Computed values

formula; space group; method; result
monoclinic CrMn2Ru3; C2/c; r²SCAN; "NN Mn–Ru separation 2.64 Å; minimum Ru–Ru interatomic distance 2.64 Å; NN Cr–Ru separation 2.65 Å"
Na2TlAlO4; I-4; r2SCAN with spin–orbit coupling; "valence-band spin splitting 18 meV; VB spin-splitting coefficient α 0.09 eV Å; spin-orbit-induced spin splitting in the conduction band 0.00 meV"
monoclinic CoNi3Rh2; C2/m; r²SCAN; "mean Co Bader volume 10.5 Å3; mean Ni Bader volume 10.9 Å3; mean Rh Bader volume 14.3 Å3"
orthorhombic BaV6O11; Cmcm; r2SCAN+U; CBM effective mass 3.80 m0
orthorhombic Ti2In; Cmcm; r²SCAN; "orbital-resolved DOS at EF for Ti 3d (eV⁻¹ per Ti atom) 0.67; orbital-resolved DOS at EF for In 5s (eV⁻¹ per In atom) 0.007; orbital-resolved DOS at EF for In 5p (eV⁻¹ per In atom) 0.13"
tetragonal SrMgPt2Al; I-4m2; r²SCAN; "spectral width of the hyperbolic regime 0.00 eV; average imaginary part of the interband relative permittivity (800–2500 nm) 30"
orthorhombic RaLuCuSe3; Cmcm; r2SCAN+rVV10; "E_above_hull 0.0 meV/atom; cohesive energy per atom 4.85 eV per atom; ρ 7.58 g/cm^3; ΔHf (incl. SOC) -1.768 eV per atom"
orthorhombic NiPd14Te; Amm2; r²SCAN; "plasma frequency ωp 3.02 eV; root-mean-square Fermi velocity 2.11 ×10⁵ m/s; ρλ 13.5 ×10⁻¹⁶ Ω m²; minimum plasma energy ħω_p 2.25 eV; highest plasma frequency ωp in any direction 3.37 eV; product of resistivity and electron mean free path along the most favourable axis 11.0 ×10⁻¹⁶ Ω m²"
L21 DyAg2In; -; r²SCAN; "volume-normalized absorption cross section of a small nanosphere in water (400–700 nm) 18 μm²/μm³; volume-normalized absorption cross section of a small nanosphere in water (700–1350 nm) 6.2 μm²/μm³"
Fe2Pd3Cu; P4/mmm; r²SCAN; "CIE L* 82; CIE 1976 a* coordinate 1; colour coordinate b* 1; chroma C* 1"
orthorhombic Cs2RbCoF6; Immm; r2SCAN+U; "abs(CQ) for Rb 1.78 MHz; maximum rubidium nuclear quadrupole resonance (NQR) frequency 0.965 MHz; EFG Vzz (Co) 23.6 ×10²¹ V/m²; asymmetry parameter η of the Co EFG tensor 0.08; abs(CQ) for Co 240 MHz; maximum cobalt nuclear quadrupole resonance (NQR) frequency 51.4 MHz"
Ba2MnSe3; Pnma; r2SCAN+rVV10; "density of states effective mass for electrons 0.61 m0; Nc at room temperature 1.2e+19 per cm³; CB1–CB2 separation within the CBM spin channel 0.11 eV; effective mass of a hole (m*h) 2.5 m0; DOS effective mass m*_DOS (holes) 2.3 m0; 300 K effective density of valence-band states NV 8.7e+19 per cm³"